Calculated properties

| crystal | symmetry | case | method | remark | result |
|---|---|---|---|---|---|
| oxygen vacancy near the interface of silicon (001) with HfSiO₄ | - | 0.8 Å into the amorphous HfSiO4 from interface 1, the upper (001) face of Si against HfSiO4, at a site bonded to 2 Si | HSE06 | one site in one model; shallow levels aren't counted; a nearby site is lower; a lower state of another sort isn't counted | stable charge across the gap of Si 0.00 e |
| gaseous c-C4H3F5 | - | name: 1,1,2,2,3-pentafluorocyclobutane | binary-encounter-Bethe (BEB) theory on G0W0 levels//ωB97X-D3(BJ) | not checked against measurements | total electron-impact ionization cross section at 200 eV 11.8 Å²; total electron-impact ionization cross section at 500 eV 7.67 Å²; total electron-impact ionization cross section at 1000 eV 4.86 Å² |
| NaCl | Fm-3m | in shear on (111) along [11-2], other stresses relaxed | PBEsol | not checked against measurements; in r2SCAN an instability sets in before the peak | engineering shear strain at the peak stress 42 % |
| molybdenite (molybdenum(IV) sulfide) | P6₃/mmc | Re atom occupying a Mo lattice site adjacent to a N atom occupying a S lattice site (ReMo–NS), 2H polytype, at the measured lattice, charge 0, Cs symmetry, local vibrational mode: the highest of 4 | r2SCAN | - | harmonic wavenumber 588 cm-1; harmonic wavenumber (¹⁵N in place of ¹⁴N at the defect's N) 570 cm-1 |
| vacuum-separated Hf₀.₅Zr₀.₅O₂ (-111) slab containing 6 cation layers and constructed from the monoclinic structure (space group P21/c) | - | Hf and Zr in alternate planes, bare, doped with 1 N for O and 1 F for O per 44 Å² cell, dopants in the middle layers | one-shot HSE06 on r2SCAN+rVV10 orbitals and geometries | not checked against measurements | solution energy (taking up HF and NH3 and giving off H2O) 1.580 eV per N |
| gas-phase dissociative electron attachment e⁻ + Ru(NH2)(hfac)(CO)2 → Ru(NH2)(CO)2 + hfac⁻ | - | hfac: hexafluoroacetylacetonato | ωB97M-V//ωB97X-D3(BJ) | not checked against measurements | thermochemical threshold energy at 0 K -0.40 eV |
| tetragonal-phase Hf₀.₅Zr₀.₅O₂ (P42/nmc) with substitutional nitrogen on 3.12% of the anion sublattice and 1.56% of oxygen sites left empty as compensating vacancies | - | clamped to the polar phase's (111) plane at +2% biaxial strain, in its own lowest orientation, one quasi-random Hf16Zr16O61N2 cell | r2SCAN | the same calculation in r2SCAN+rVV10 missed its lab check; the tetragonal cell is distorted, and is tetragonal only on average; linear only in small fields | mean static permittivity (at fixed strain) 31.3; static permittivity normal to the film (at fixed strain, with its fourfold axis at about 55° to the film's normal) 26.5; lowest principal static permittivity (at fixed strain) 20.5; middle principal static permittivity (at fixed strain) 31.4; highest principal static permittivity (at fixed strain) 42.0 |
| the reaction Ti(NH3)CpCl2* → Ti(NH3)CpCl* + Cl* on N/Ti-terminated TiN(100) | - | - | r2SCAN+rVV10//rev-vdW-DF2 | the same calculation in rev-vdW-DF2 missed its lab check | activation barrier from the adsorbed reactant 0.08 eV |